Task: estimate the r2SCAN+rVV10 result for the etch step (*O)SiF3 + PF3(g) → *OPF2 + SiF4(g) (PF3 breaking the last Si-O back bond; once the site has reacted with 2 HF) on amorphous SiO2 with 4.1 OH per nm² (at the Si that starts bonded to F at 1.56, F at 1.57, F at 1.57 and O at 1.60 Å, whose 1.60 Å bond breaks, 1.45 nm² cell) (remark: one patch of a glass that a learned potential made; one site of one small amorphous model; the surface is metastable, as it has a lower form; so low a frequency is only rough).
Answer: lower bound on the magnitude of the TS imaginary frequency 173 cm-1